Crystal  Symmetry  Case  Method  Remark  Result
monoclinic potassium hexafluoroarsenate(V) (KAsF6)  #12  (010) face, film thickness 11.5 Å  HISS  -  theoretical lowest direct band-gap energy E_dir 9.606 eV
AlB2-type vanadium diboride  -  vanadium-site Na, 1 out of 8  r²SCAN  -  cell parameter a 2.994 Å; cell parameter along the c axis 3.073 Å; average of the 12 shortest interatomic distances from the doping site 2.338 Å; ΔV_atom/V_atom 2.309 %
orthorhombic Cl5Cs2IrO  #63  (001) face, film thickness 12.9 Å  HISS  -  EA 4.47 eV
rhombohedral PTeY2  #166  neutral Y self-interstitial, 28-atom supercell, elemental reference states  PET-MAD-S 1.6 (machine-learned potential)  -  E_f 4.51 eV
Ca2CuFeO3S  P4/nmm  (100) surface, 9.4 Å film  HSE  doubtful: it includes the strain energy of another functional's geometry  surface energy 0.83 J m-2
tetragonal MnFeNi6 intermetallic  #123  -  GGA-PBEsol  -  density of states within about 0.4 eV of the Fermi energy 0.862 states/eV per atom; electron spin polarization in an energy window around E_F -15.66 %; maximum atom-resolved spin moment 3.207 μB
MoSi2-type PdTi2  #139  Pd-site Pt, doped with 11.1% platinum  r²SCAN  -  cell parameter a 3.105 Å; cell parameter along the c axis 9.909 Å; average of the 8 shortest interatomic distances from the doping site 2.727 Å; ΔV_atom/V_atom -0.083 %
SrCd2  Imma  (110) surface, 8.5 Å film  GGA-PBEsol  -  theoretical band gap E_g 0.00 eV
hexagonal Pt2Sn3 intermetallic  #194  Pt-site Pb, doped with 6.25% lead  r²SCAN  -  density of states within about 0.4 eV of the Fermi energy 0.319 states/eV per atom
hexagonal MgNi3 intermetallic  #194  (0001) face, film thickness 8.2 Å  LDA  -  work function φ 4.68 eV
CaPtAl  Pbcm  (010) surface, 7.5 Å film  r2SCAN+SOC  -  work function φ 3.26 eV
monoclinic titanium trisulphide (TiS3)  #11  Ti-site La, 1 out of 8  GGA-PBEsol  doubtful: it includes the strain energy of another functional's geometry  substitution energy 0.28 eV
monoclinic hafnium telluride Hf2Te  #12  (100) face, film thickness 15.1 Å  GGA-PBEsol  -  work function φ 4.02 eV
orthorhombic LaNiAu2 intermetallic  #63  (110) face, film thickness 11.5 Å  HSE  -  theoretical band gap E_g 0.00 eV
monoclinic platinum silver oxide PtAgO2  #12  Pt-site Ir, 1 out of 6  GGA-PBEsol  doubtful  net spin magnetization integrated over the cell 0.257 μB; maximum atom-resolved spin moment 0.091 μB
hexagonal CaMg6Y2 intermetallic  #191  -  r²SCAN  -  density of states within about 0.2 eV of the Fermi energy 0.852 states/eV per atom
antifluorite magnesium methanide  -  -  r2SCAN+D3(BJ)  -  theoretical band gap E_g 1.12 eV
hexagonal BaMg3 intermetallic  #194  -  GGA-PBEsol  -  density of states within about 0.2 eV of the Fermi energy 1.026 states/eV per atom
TaMo8  I4/mmm  (110) surface, 20.0 Å film  HISS  -  theoretical band gap E_g 0.00 eV
trigonal Ta4W5 intermetallic  #164  (10-10) face, film thickness 3.9 Å  r²SCAN  -  work function φ 4.24 eV
tetragonal ordered Ba0.5Ca0.5  #129  (100) face, film thickness 9.3 Å  LDA  -  density of states within about 0.2 eV of the Fermi energy 1.098 states/eV per atom
tetragonal CrPd14Ag intermetallic  #123  -  r²SCAN  -  density of states within about 0.4 eV of the Fermi energy 1.248 states/eV per atom; electron spin polarization in an energy window around E_F 33.41 %; maximum atom-resolved spin moment 3.432 μB
monoclinic magnesium molybdenum fluoride MgMoF6  #12  2D sheet, 1-layer slab  rVV10  -  net magnetization 0.25 Bohr magnetons per atom
CaMgBi intermetallic  -  thin film exposing the (100) face, approximately 9 Å thick, indexed in the ordered unit cell, with Sr on the outermost Ca sites  HSE  doubtful: this k-mesh is coarse for a metal  work function φ 3.46 eV